compound	space group	theory	ΔH_f [eV per atom]
OsTiSi6	R-3	r2SCAN meta-GGA	-0.03